PW91 gives L12-ordered AgAu3 (remark: doubtful: it includes the strain energy of another functional's geometry) a mixing enthalpy (reference states: Au and Ag, both in space group Fm-3m) of -46.69 meV atom⁻¹.